DFT results

A B-for-C substitution (next to 4 Nb and 2 V) in VNb₄C₅ (space group #12) (site fraction 1/15) was studied in HSE06, where its density of states within about 0.4 eV of the Fermi level equals 0.304 states/eV per atom. YbNi2P2 (space group Fmmm) was studied in GAM, where its density of states within about 0.4 eV of the Fermi level equals 0.436 states/eV per atom. NiZr₄Si₄ (space group #12) was studied in PBEsol (remark: doubtful: the average over energy may be far from the value at the Fermi level itself, and can even change the other way), where its density of states within about 0.4 eV of the Fermi level equals 0.467 states/eV per atom. In₃RhIr₂TiZr₂ (space group #38) was studied in LDA (remark: doubtful: the average over energy may be far from the value at the Fermi level itself, and can even change the other way), where its density of states within about 0.4 eV of the Fermi level equals 0.580 states/eV per atom. Bi₂Fr₉Sb (space group #71) was studied in optB88-vdW, where its density of states within about 0.4 eV of the Fermi level equals 0.725 states/eV per atom. Zn₂SrBa (space group #123) was studied in BEEF-vdW, where its density of states within about 0.4 eV of the Fermi level equals 0.782 states/eV per atom. Within PBEsol, Cu₆Ba₃SiGe₂ (space group #12) is found to have a density of states within about 0.4 eV of the Fermi level of 0.438 states/eV per atom, a highest zone-centre vibration of the computed cell of 331.5 cm⁻¹ and an energy of mixing from BaCu2Si and BaCu2Ge in the R-3m structure of 0.409 meV/atom. Within HSE06+D3(BJ), Mo₂Nb₂S₃Se₅ (space group #8) is found to have a density of states within about 0.4 eV of the Fermi level of 0.202 states/eV per atom.